First-principles data

[a mean-field microkinetic model on r2SCAN+rVV10//rev-vdW-DF2 (worse than guessing on published processes)] thermal atomic layer deposition of NiAl from Ni(CO)4, followed by AlCl3 and then H2, on the mixed Al/Ni-terminated NiAl(110) surface, doses: 10 Pa for 2 s then 100 Pa for 10 s then 100 Pa for 10 s, with 5 s purges (remark: this model missed its lab check; growth from the precursor alone may be false; the model has no sink for the precursor's carbon, so any that stays limits growth; unlimited, CVD-like growth from an endless supply of gas, off the film's composition, with solid C favoured): net Al growth per cycle (100 °C) = 0.00 atoms/nm², net Ni growth per cycle (100 °C) = 1.5 atoms/nm², net Al growth per cycle (200 °C) = 0.038 atoms/nm², net Ni growth per cycle (200 °C) = 170 atoms/nm²
[a mean-field microkinetic model on rev-vdW-DF2 (worse than guessing on published processes)] thermal atomic layer deposition of Al3Sc from sequential pulses of Sc(acac)3 and Al(CH3)3 on the Al/Sc-terminated Al3Sc(111) surface, doses: 10 Pa for 2 s then 100 Pa for 10 s, with 5 s purges, acac: acetylacetonate (remark: this model missed its lab check; the model has no sink for the precursor's carbon, so any that stays limits growth; no growth of Al3Sc, with solid Sc2O3 favoured; that may be false, as this functional puts deposition too far uphill; not yet steady): net Al growth per cycle (100 °C) = 0.00 atoms/nm², net Sc growth per cycle (100 °C) = 0.00 atoms/nm²
[a mean-field microkinetic model on RPBE//rev-vdW-DF2 (worse than guessing on published processes)] thermal ALD of Al3Ti on Al-terminated Al3Ti(110) from TiCpCl3, then AlCl3, then H2, doses: 10 Pa for 2 s then 100 Pa for 10 s then 100 Pa for 10 s, with 5 s purges (remark: this model missed its lab check; the model has no sink for the precursor's carbon, so any that stays limits growth; etching; that may be false, as this functional puts deposition too far uphill; the amount may depend on the film's assumed reach): net Al growth per cycle (300 °C) = -11 atoms/nm², net Ti growth per cycle (300 °C) = -3.8 atoms/nm², net Al growth per cycle (400 °C) = -11 atoms/nm², net Ti growth per cycle (400 °C) = -3.8 atoms/nm²
[a mean-field microkinetic model on rev-vdW-DF2 (worse than guessing on published processes)] Al3Ta deposited by thermal ALD on Al-terminated Al3Ta(110) with sequential exposures to CpTa(CO)4 and then Al(CH3)3, doses: 10 Pa for 2 s then 100 Pa for 10 s, with 5 s purges (remark: this model missed its lab check; the model has no sink for the precursor's carbon, so any that stays limits growth; the cycles deposit an excess of the co-reactant's metal, with solid C favoured; the co-reactant alone keeps depositing its own metal): net Al growth per cycle (400 °C) = 3.7 atoms/nm², net Ta growth per cycle (400 °C) = 0.00 atoms/nm²
[a mean-field microkinetic model on RPBE//rev-vdW-DF2 (worse than guessing on published processes)] thermal ALD of TiAl on Al-terminated γ-TiAl(110) from Ti(N(CH3)2)4, then Al(CH3CH(CH2)CH3)3, doses: 10 Pa for 2 s then 100 Pa for 10 s, with 5 s purges (remark: this model missed its lab check; the model has no sink for the precursor's carbon, so any that stays limits growth; saturation is unsure, as dense layers rebuild the surface; no growth of TiAl; that may be false, as this functional puts deposition too far uphill): net Al growth per cycle (100 °C) = 0.00 atoms/nm², net Ti growth per cycle (100 °C) = 0.00 atoms/nm², net Al growth per cycle (200 °C) = 0.00 atoms/nm², net Ti growth per cycle (200 °C) = 0.00 atoms/nm², net Al growth per cycle (300 °C) = 0.00 atoms/nm², net Ti growth per cycle (300 °C) = 0.00 atoms/nm²
[a mean-field microkinetic model on rev-vdW-DF2 (worse than guessing on published processes)] thermally activated (plasma-free) ALD of IrAl on IrAl(110) exposing both Al and Ir, half-cycles in the order IrF6, Al(CH3)3, doses: 10 Pa for 2 s then 100 Pa for 10 s, with 5 s purges (remark: this model missed its lab check; saturation is unsure, as dense layers rebuild the surface; no growth of IrAl, with solid AlF3 favoured; that may be false, as this functional puts deposition too far uphill): net Al growth per cycle (200 °C) = 0.00 atoms/nm², net Ir growth per cycle (200 °C) = 0.00 atoms/nm², net Al growth per cycle (300 °C) = 0.00 atoms/nm², net Ir growth per cycle (300 °C) = 0.00 atoms/nm²
[a mean-field microkinetic model on optB88-vdW//rev-vdW-DF2 (worse than guessing on published processes)] three-step thermal ALD of RuAl with Ru(CO)5, Al(CH3)2Cl and H2 pulses, in that order, on Al-terminated RuAl(100), doses: 10 Pa for 2 s then 100 Pa for 10 s then 100 Pa for 10 s, with 5 s purges (remark: this model missed its lab check; growth from the precursor alone may be false; the model has no sink for the precursor's carbon, so any that stays limits growth; no growth of RuAl, with solid C favoured; that may be false, as this functional puts deposition too far uphill; not yet steady): net Al growth per cycle (200 °C) = 0.020 atoms/nm², net Ru growth per cycle (200 °C) = 0.00 atoms/nm²
[a mean-field microkinetic model on r2SCAN+rVV10//rev-vdW-DF2 (worse than guessing on published processes)] thermal ALD of CoAl on Al/Co-terminated CoAl(110) from Co(Me-amd)2, then Al(N(CH3)2)3, then H2, doses: 10 Pa for 2 s then 100 Pa for 10 s then 100 Pa for 10 s, with 5 s purges, Me-amd: N,N'-dimethylacetamidinate (remark: this model missed its lab check; the model has no sink for the precursor's carbon, so any that stays limits growth; the precursor may be bound too weakly, as this method favours another spin; the slab's lower magnetic state isn't used; no growth of CoAl, with solid AlN favoured; that may be false, as this functional puts deposition too far uphill): net Al growth per cycle (100 °C) = 0.00 atoms/nm², net Co growth per cycle (100 °C) = 0.00 atoms/nm²
[a mean-field microkinetic model on optB88-vdW//rev-vdW-DF2 (worse than guessing on published processes)] RhAl deposition on RhAl(110) (Al/Rh termination) by thermal ALD with successive [RhCl(PF3)2]2, Al(CH3)2Cl and H2 exposures, doses: 10 Pa for 2 s then 100 Pa for 10 s then 100 Pa for 10 s, with 5 s purges (remark: this model missed its lab check; growth from the precursor alone may be false; unlimited, CVD-like growth from an endless supply of gas, with solid Rh2P favoured; the amount may depend on the film's assumed reach): net Al growth per cycle (300 °C) = 37 atoms/nm², net Rh growth per cycle (300 °C) = 37 atoms/nm², net Al growth per cycle (400 °C) = 50 atoms/nm², net Rh growth per cycle (400 °C) = 50 atoms/nm²
[a mean-field microkinetic model on r2SCAN+rVV10//rev-vdW-DF2 (worse than guessing on published processes)] thermal ALD of CuAl2 on Al-terminated θ-CuAl2(001) from Cu(P(CH3)3)(acac), then Al(N(CH3)2)3, then H2, doses: 10 Pa for 2 s then 100 Pa for 10 s then 100 Pa for 10 s, with 5 s purges, acac: acetylacetonate (remark: this model missed its lab check; the precursor already loosens a ligand as it lands; the model has no sink for the precursor's carbon, so any that stays limits growth; saturation is unsure, as dense layers rebuild the surface; no growth of CuAl2, with solid Al2O3 favoured; that may be false, as this functional puts deposition too far uphill; the co-reactant alone keeps depositing its own metal): net Al growth per cycle (200 °C) = 0.00 atoms/nm², net Cu growth per cycle (200 °C) = 0.00 atoms/nm²